Calculated properties

At the optB88-vdW//rev-vdW-DF2 level, Al(CH3)3Cl adsorbed on Ni(111) (remark: the same calculation in rev-vdW-DF2 missed its lab check; a bond is so stretched that an adsorbate may be little more than its pieces) shows a ΔE_form (ref. Al(s), CH4(g), HCl(g), H2(g)) of -0.89 eV.
According to optB88-vdW//rev-vdW-DF2, CH3CHOH on EtCp-precovered Ir(111) (1.9 EtCp/nm²) (1.61 nm² cell) (remark: the same calculation in rev-vdW-DF2 missed its lab check on clean surfaces) has a formation energy taking CH4(g), H2O(g) and H2(g) as reference states of 1.23 eV.
At the PBEsol on r2SCAN geometries level, a neutral Al vacancy in cubic AlOs (Pm-3m, #221) (rich limits set by the pure elements or spontaneous vacancies, ignoring other compounds) (remark: not checked against measurements; the vacancy reconstructs) shows a formation energy under Os-rich conditions of 2.31 eV and a formation energy under Al-rich conditions of 3.01 eV.
According to HSE, interstitial H near the interface of Al2O3 on Ge(001) (2.2 Å into the amorphous Al2O3 from interface 2, the lower (001) face of Ge against Al2O3, bonded to 1 O at charge +1, bonded to 1 O at charge -1, Fermi level at the VBM of Ge, against H2 molecules) (remark: one site in one model; the H stays a proton, with its electrons on the stack's own atoms; not checked against measurements) has a defect formation energy in charge state 0 of 0.04 eV and a defect formation energy in charge state -1 of 0.25 eV.
According to HISS, an O vacancy near the interface of orthorhombic Hf0.5Zr0.5O2(100) on amorphous Al2O3 (5.9 Å into the orthorhombic Hf0.5Zr0.5O2 from interface 1, at a site bonded to 1 Hf + 2 Zr, Fermi level at the VBM of orthorhombic Hf0.5Zr0.5O2, against O2 molecules) (remark: one site in one model; the defect moves or rebonds away from this site; not checked against measurements) has a defect formation energy in charge state +2 of -3.47 eV.
According to optB88-vdW//rev-vdW-DF2, C2H5 adsorbed on Rh(111) precovered with 1.9 (EtCp) per nm² (1.57 nm² cell) (remark: the same calculation in rev-vdW-DF2 missed its lab check on clean surfaces) has a formation energy ΔE_f with respect to gaseous CH4 and H2 of 0.97 eV.
According to r²SCAN, V_O near the HfSiO4/Si(001) interface (1.2 Å into the amorphous HfSiO4 from interface 2, the lower (001) face of Si against HfSiO4, at a site bonded to 1 Hf + 1 Si, Fermi level at the VBM of Si, against O2 molecules) (remark: one site in one model; not checked against measurements) has a defect formation energy in charge state +1 of 6.45 eV and a defect formation energy in charge state 0 of 5.90 eV.
According to optB88-vdW//rev-vdW-DF2, hydrogen atom adsorbed on Co/Si-terminated CoSi (100) at a CH2CHCH2 precoverage of 3.4 per nm² (1.17 nm² cell) (remark: the same calculation in rev-vdW-DF2 missed its lab check on clean surfaces) has an E_form (ref. H2(g)) of -0.12 eV and a coverage-induced change in adsorption energy from the clean surface (positive if weaker) of 0.08 eV.